Simulation summary

We ran r²SCAN on the Σ17 (530)[001] symmetric tilt grain boundary in diamond-cubic Ge (remark: from thin grains and few k-points, so it can be tenths of an eV off) and found that its highest occupied level relative to the bulk valence band maximum is -0.10 eV and its lowest empty level relative to the bulk conduction band minimum is -0.23 eV.